{"formula": "Gd-doped wurtzite GaN with Gd on 8.33% of cation sites", "case": "stress-free, one quasi-random Ga44Gd4N48 cell", "xc": "HSE", "remark": "not checked against measurements", "piezoelectric coupling coefficient kt^2 [%]": 3.0}
{"formula": "wurtzite Al0.75Sc0.25N with 4.17% Mg on the cation sublattice and 4.17% O on the anion sublattice", "case": "stress-free, one quasi-random Al34Sc12Mg2N46O2 cell", "xc": "r²SCAN", "remark": "the same calculation in r2SCAN+rVV10 missed its lab check", "piezoelectric coupling coefficient kt^2 [%]": 16.6}
{"formula": "wurtzite-type Al0.67Sc0.33N with calcium substituted on 4.17% and titanium on 4.17% of the cation sites", "case": "stress-free, one quasi-random Al28Sc16Ti2Ca2N48 cell", "xc": "r2SCAN+rVV10", "remark": "this method missed its lab check", "piezoelectric coupling coefficient kt^2 [%]": 22.4}
{"formula": "Mg-doped wurtzite ZnO with Mg on 66.7% of cation sites", "case": "(0001) film at -1% biaxial strain, one quasi-random Mg32Zn16O48 cell", "xc": "GGA-PBEsol", "remark": "not checked against measurements", "piezoelectric coupling coefficient kt^2 [%]": 14.0}
{"formula": "In-doped wurtzite AlN with In on 33.3% of cation sites", "case": "stress-free, one quasi-random Al32In16N48 cell", "xc": "GGA-PBEsol", "remark": "the same calculation in r2SCAN+rVV10 missed its lab check", "piezoelectric coupling coefficient kt^2 [%]": 5.2}
{"formula": "In-doped wurtzite Ga0.75Sc0.25N with In on 12.5% of cation sites", "case": "stress-free, one quasi-random Ga30Sc12In6N48 cell", "xc": "HSE", "remark": "not checked against measurements", "piezoelectric coupling coefficient kt^2 [%]": 6.9}
{"formula": "Lu-doped wurtzite AlN with Lu on 50% of cation sites", "case": "stress-free, one quasi-random Al24Lu24N48 cell", "xc": "r2SCAN+rVV10", "remark": "this method missed its lab check", "piezoelectric coupling coefficient kt^2 [%]": 26.1}
{"formula": "wurtzite-type GaN with calcium substituted on 12.5% and titanium on 12.5% of the cation sites", "case": "stress-free, one quasi-random Ga36Ca6Ti6N48 cell", "xc": "r²SCAN", "remark": "not checked against measurements", "piezoelectric coupling coefficient kt^2 [%]": 3.6}
{"formula": "Al0.75Sc0.25N (wurtzite), O content 6.25% of anion sites, compensating cation vacancies 2.08% of cation sites", "case": "(0001) film at +3% biaxial strain, one quasi-random Al35Sc12N45O3 cell", "xc": "r2SCAN+rVV10", "remark": "this method missed its lab check", "piezoelectric coupling coefficient kt^2 [%]": 29.2}
{"formula": "Ca-doped wurtzite ZnO with Ca on 8.33% of cation sites", "case": "(0001) film at +1% biaxial strain, one quasi-random Zn44Ca4O48 cell", "xc": "r²SCAN", "remark": "not checked against measurements", "piezoelectric coupling coefficient kt^2 [%]": 14.7}
{"formula": "w-AlN:In with In at 16.7% of cation sites, filling adjacent (0001) cation layers successively", "case": "stress-free, Al40In8N48 cell", "xc": "GGA-PBEsol", "remark": "the same calculation in r2SCAN+rVV10 missed its lab check", "piezoelectric coupling coefficient kt^2 [%]": 5.5}
{"formula": "wurtzite AlN", "case": "stress-free", "xc": "DFT-LDA", "remark": "the same calculation in r2SCAN+rVV10 missed its lab check", "piezoelectric coupling coefficient kt^2 [%]": 7.9}